Simulation summary

r²SCAN gives rhombohedral Sc2Ta2C3 (space group R-3m) a density of 8.62 g/cm³, an energy above competing phases of 11 meV/atom, a cohesive energy of 7.42 eV/atom and a states at Fermi level of 0.20 per eV per atom. r²SCAN predicts that monoclinic BaPbSi2O6 (space group P21) has a density of 5.21 g/cm³, an energy above competing phases of 20 meV/atom and a cohesive energy of 5.93 eV/atom. r²SCAN gives La3BiS6 (space group R-3) a density of 4.56 g/cm³, an energy above competing phases of 45 meV/atom and a cohesive energy of 5.13 eV/atom. Measurements on SrZrO3 (Pnma) find a density of 5.48 g/cm³. r²SCAN predicts that SrZrO3 (space group Cmcm) has a density of 5.41 g/cm³, an energy above competing phases of 7 meV/atom and a cohesive energy of 6.77 eV/atom. r²SCAN gives orthorhombic CaHfO3 (space group Pnma) a density of 6.99 g/cm³, an energy above competing phases of -38 meV/atom and a cohesive energy of 7.07 eV/atom. r2SCAN+D4 predicts that trigonal Ga2SeS (space group P-3m1) has a density of 4.50 g/cm³ and an energy above competing phases of 11 meV/atom. r2SCAN+rVV10 predicts that hexagonal Lu5In4 (space group P63/mcm) has a density of 9.79 g/cm³, an energy above competing phases of 6 meV/atom, a cohesive energy of 4.22 eV/atom and a states at Fermi level of 0.65 per eV per atom. r²SCAN predicts that cubic Ni2TiSi (space group Fm-3m) has a density of 6.79 g/cm³, an energy above competing phases of 111 meV/atom, a cohesive energy of 5.29 eV/atom and a states at Fermi level of 0.54 per eV per atom. r²SCAN gives trigonal Na6TlSr18Ru5O36 (space group P-3) a density of 5.32 g/cm³, an energy above competing phases of 20 meV/atom and a cohesive energy of 4.99 eV/atom. r²SCAN gives Ca6Pd5 (space group I4/mmm) a density of 4.99 g/cm³, an energy above competing phases of 34 meV/atom, a cohesive energy of 3.62 eV/atom and a states at Fermi level of 0.35 per eV per atom. r2SCAN+U predicts that K4MnO4 (space group P-1) has a density of 2.80 g/cm³ and an energy above competing phases of -12 meV/atom. Experimentally, BaAl2Se4 (P4/nnc) has a density of 4.18 g/cm³ (directly measured density). r2SCAN+rVV10 predicts that BaAl2Se4 (space group Cccm) has a density of 4.20 g/cm³, an energy above competing phases of -57 meV/atom and a cohesive energy of 4.45 eV/atom. r²SCAN gives trigonal Mg36C (space group P-3m1) (non-spin-polarized) a density of 1.80 g/cm³, a cohesive energy of 1.84 eV/atom and a states at Fermi level of 0.367 per eV per atom. r²SCAN gives tetragonal LuTaGe (space group P4/nmm) a density of 11.83 g/cm³, an energy above competing phases of -12 meV/atom, a cohesive energy of 6.05 eV/atom and a states at Fermi level of 0.36 per eV per atom. r²SCAN gives triclinic TlMg8Sb7F40 (space group P1) (non-spin-polarized) a density of 4.38 g/cm³ and a cohesive energy of 4.21 eV/atom. r²SCAN predicts that cubic TiRh4In3 (space group Im-3m) has a density of 10.44 g/cm³, an energy above competing phases of 43 meV/atom, a cohesive energy of 4.81 eV/atom and a states at Fermi level of 0.46 per eV per atom. Experimentally, Cu2ZnSiS4 (Pmn21) has a density of 3.94 g/cm³ (orthorhombic). r²SCAN predicts that Cu2ZnSiS4 (space group Pmn21) has a density of 4.04 g/cm³, an energy above competing phases of -15 meV/atom and a cohesive energy of 3.90 eV/atom. B3LYP gives orthorhombic Sn15SiO32 (space group Fmmm) a density of 6.66 g/cm³ and an energy above competing phases of 47 meV/atom. r2SCAN+rVV10 gives tetragonal AgCuCdSiTe4 (space group I-4) a density of 5.85 g/cm³, an energy above competing phases of 12 meV/atom and a cohesive energy of 3.13 eV/atom. r²SCAN gives Zr3GeO8 (space group I-42m) a density of 5.97 g/cm³, an energy above competing phases of 2 meV/atom and a cohesive energy of 6.91 eV/atom. r²SCAN gives stannite Cu2BeSnS4 a density of 4.34 g/cm³, an energy above competing phases of 26 meV/atom and a cohesive energy of 3.93 eV/atom. r²SCAN predicts that warwickite MgGaO(BO3) has a density of 4.27 g/cm³, an energy above competing phases of -3 meV/atom and a cohesive energy of 5.74 eV/atom. r²SCAN gives orthorhombic PrMoN2 (space group Pnma) a density of 8.16 g/cm³, an energy above competing phases of 28 meV/atom and a states at Fermi level of 0.09 per eV per atom. GGA-PBEsol gives NbPt3 (space group Pmmn) a density of 18.31 g/cm³, an energy above competing phases of -77 meV/atom and a states at Fermi level of 0.61 per eV per atom.